First-principles data

crystal, symmetry, system, functional, remark, result
Co2PtSi2, P4/mbm, "(100) surface, 6.6 Å film", HSE06 hybrid DFT, -, density of states within about 0.2 eV of the Fermi level 0.289 states/eV per atom; spin polarisation near the Fermi level -27.45 %; largest spin moment on one atom 1.732 μB
WMoCu2Al8, P312, "Zn substituting for Al (next to 6 Al, 3 Cu and 3 W), 1 in 24", DFT (PBEsol), -, density of states within about 0.4 eV of the Fermi level 0.560 states/eV per atom
BaScAuSe3, P21/m, "(010) surface, 8.1 Å film", r2SCAN meta-GGA, -, surface energy 0.47 J/m²
Ba2 H3 N3 Sr4, "C2/m, no. 12", -, DFT (PBEsol), -, volume 19.8 Å³ per atom
Pb1 S1 Sn1 Te1(010) slab, "P21/m, no. 11", film 10.8 angstroms in thickness, HSE06 hybrid DFT, -, ionization potential 4.71 eV
B1 Pt1(10-10) slab, "P-3m1, no. 164", film 15.9 angstroms in thickness, HSE06 hybrid DFT, -, work function 5.57 eV
C2 Nb1 Si1(100) slab, "Pmn21, no. 31", film 9.5 angstroms in thickness, r2SCAN+D3(BJ)-ATM, -, work function 4.20 eV
Hf1 S6 Sn1 Ti1, "Cm, no. 8", "2D slab, 3 ML", DFT-LDA, doubtful, electron affinity 6.10 eV
TiMo4S8Se2, Cm, "sheet, 1 layer", HSE06+D3(BJ), -, calculated band gap 0.16 eV
Bi1 C1 Y3(101) slab, "P4/mbm, no. 127", film 7.9 angstroms in thickness, r2SCAN meta-GGA, -, surface energy 1.09 J/m²
SnGe3Pb5C, R3m, -, HSE06 hybrid DFT, -, density of states within about 0.4 eV of the Fermi level 0.351 states/eV per atom
Ag4 Al3, "R3, no. 146", "neutral Ag-site vacancy (V_Ag) (site 1 of 2), 28-atom simulation cell, Ag-rich chemical potentials", DFT (PBEsol), -, formation energy 0.77 eV
I2 Mg2 Se1, -, 2D slab, MS2, -, ionization potential 6.43 eV
Au4Ag5, I4/mmm, "(100) surface, 8.6 Å film", DFT-LDA, doubtful: it includes the strain energy of another functional's geometry, surface energy 1.52 J/m²
In1 Pt2 Sn3 Sr2, "Cm, no. 8", -, HSE06 hybrid DFT, doubtful: it includes the strain energy of another functional's geometry, formation energy -0.80 eV per atom
F5 Pd1, "C2/c, no. 15", -, r2SCAN+D3(BJ), doubtful: it includes the strain energy of another functional's geometry, formation energy -1.08 eV per atom